Computed values

We ran RPBE//rev-vdW-DF2 on an adlayer of CN on N-terminated ε-TaN(10-11) (1.12 nm² cell) (remark: not checked against measurements; at best metastable in rev-vdW-DF2; a forced packing, past saturation; lies above a mixture of thinner and denser layers in rev-vdW-DF2) and found that its mean formation energy per adsorbate (11.6 per nm², against CH4(g), NH3(g) and H2(g)) is 3.28 eV.

When the reaction Ti(N(CH3)2)2(NH2)Cl* → Ti(N(CH3)2)2(NH2)* + Cl* on N/Ti-terminated TiN(100) is calculated with RPBE//rev-vdW-DF2 (remark: the top lies below the separated reactants or products), the activation barrier from the adsorbed reactant is 0.57 eV.

When the initial uptake of (benzene)(1,3-cyclohexadiene)ruthenium after the inhibitor bis(dimethylamino)dimethylsilane (100 Pa; a layer with a one-molecule gap in each cell wherever it stays) on uncovered TiN(100) vs. amorphous Si$_3$N$_4$ functionalized with NH$_2$ at 4.3/nm² and NH at 4.3/nm² (precursor at 10 Pa) is calculated with transition-state theory on r2SCAN+rVV10 (no better than guessing on published processes) (remark: this method missed its lab check on sticking probabilities; first steps on ideal surfaces, not a film's selectivity; one patch of a glass that a learned potential made; the limits are for a further step that takes 1 s or no time; the slab has a lower form; this approach missed its lab check on selectivity; uptake on Si3N4 may be too low; uptake on TiN(100) is rough), the lower limit of log10 of the uptake rate on TiN(100) over that on Si3N4 (150 °C) is 14.7, the lower limit of log10 of the uptake rate on TiN(100) over that on Si3N4 (250 °C) is 11.9, the lower limit of log10 of the uptake rate on TiN(100) over that on Si3N4 (350 °C) is 12.2, the upper limit of log10 of the uptake rate on TiN(100) over that on Si3N4 (150 °C) is 19.3, the upper limit of log10 of the uptake rate on TiN(100) over that on Si3N4 (250 °C) is 18.4 and the upper limit of log10 of the uptake rate on TiN(100) over that on Si3N4 (350 °C) is 19.8.

When an O atom (bonded to 1 In, 1 Ga and 1 Zn at 1.81 to 2.07 Å) in low-density a-InGaZnO$_4$ (ρ = 5.24 g/cm³) (defect-free, quenched sample 1) is calculated with HSE06 on r2SCAN geometries (remark: such values missed their lab check; a learned potential made the glass), the quadrupole coupling C_Q of ¹⁷O is 4.90 MHz.

When fluorine at an interstitial site in diamond cubic Si in Fd$\bar{3}$m (in its lowest form at each charge) is calculated with r²SCAN, the isotropic principal value of the elastic dipole (positive if it expands the crystal) (charge -1, Fermi level at the valence band top) is 3.5 eV.

We ran HSE06 on r2SCAN+rVV10 geometries on the 180° domain wall on (100) in polar orthorhombic (Pca21) HfO2 (with the tetragonal pattern reversed and the polar layers in register, at -3% biaxial strain across the polar axis) (remark: not checked against measurements) and found that its calculated band gap (of a single domain, on the supercell's k-mesh) is 6.04 eV, its calculated band gap (with the walls, on the supercell's k-mesh) is 5.87 eV, its valence band edge relative to a single domain's is 0.07 eV and its conduction band edge relative to a single domain's is -0.10 eV.

We ran ωB97X-D3(BJ) on gaseous NFCl2⁻ (doublet, in loosely held pieces, anion of: dichlorofluoroamine) and found that its Hirshfeld charge on the N atom is -0.05 e, its Hirshfeld charge on the F atom is -0.09 e, its least positive Hirshfeld charge on one Cl atom is -0.80 e, its most positive Hirshfeld charge on one Cl atom is -0.06 e, its Hirshfeld spin population on the N atom is 0.69 and its Hirshfeld spin population on the F atom is 0.09.

When the reaction 2 N(surface) + 3 H2O(g) → 3 O(surface) + 2 NH3(g) on O-substituted β-Si$_3$N$_4$(10$\bar{1}$0) (initially bare, 2 N → 3 O per site, 1.5 sites/nm²) (1.32 nm² cell) is calculated with HSE06//r2SCAN+rVV10 (remark: not checked against measurements; a rebuilt layer, which a real surface needn't reach), the mean reaction energy (from zero up to this coverage) is -7.14 eV and the mean reaction energy (from 0.8 per nm² up to this coverage) is -7.30 eV.

We ran RPBE-D3//r2SCAN+rVV10 on SiH3 adsorbed on α-cristobalite SiO2(101) with 4.9 single silanols per nm² (coverage 0.61 per nm², intact) (remark: the same calculation in r2SCAN+rVV10 missed its lab check) and found that its adsorption energy (negative if bound) is -0.21 eV.

When the first transition state in the aqueous cleavage of the Si-C bond of Si(OH)F2-CH3 (a cluster model of a low-k organosilicate) by acid hydrolysis with H3O⁺ (3 further explicit waters, etchant at 1 mol/L, associative path; at this point: Si-O forms and H transfer) is calculated with ωB97M-V/SMD//B3LYP-D4, the Si-C Wiberg bond order (bond to the leaving group) is 0.82, the intrinsic atomic orbital charge on the central Si is 1.91 e, the intrinsic atomic orbital charge on the leaving C is -0.94 e and the Si-O Wiberg bond order (forming bond) is 0.32.

We ran optB88-vdW//rev-vdW-DF2 on the reaction Ni(iPr-amd)2* → Ni(CH3CH(CH2)NC(CH3)NCH(CH3)CH3)(iPr-amd)* + H* on Al/Ni-terminated NiAl(110) precovered with 2.4 CH3 per nm² (1.64 nm² cell, iPr-amd: N,N'-diisopropylacetamidinate) (remark: the same calculation in rev-vdW-DF2 missed its lab check on clean surfaces' barriers; the clean surface was searched harder than the layer; it binds differently on the clean surface) and found that its energy of the transition state less that on the clean surface, both relative to the gas is 0.68 eV.

When an O atom (in C2H6AlO; bonded to H and Al; accepting an H bond from O) of the adsorbed product of the step O-AlEt2* + H2O → O-AlEt(OH)* + C2H6 (earlier: AlEt3 monomer binds at O-H and loses Et as C2H6) on hydroxylated α-Al$_2$O$_3$(0001) termination with 15.3 μ-OH/nm² (coverage 0.73 per nm²) is calculated with r2SCAN ΔSCF on r2SCAN+rVV10 geometries (remark: its lab check passed, but had no case like this; the product may have lower forms), the core-level O 1s binding energy (from the vacuum level of the adsorbate-free surface, calibrated to one measured line) is 535.89 eV, the core-level O 1s binding-energy shift (relative to the substrate's own line) is 1.65 eV, the initial-state part of the O 1s shift (relative to the substrate's own line) is 0.54 eV and the final-state (screening) part of the O 1s shift (relative to the substrate's own line) is 1.11 eV.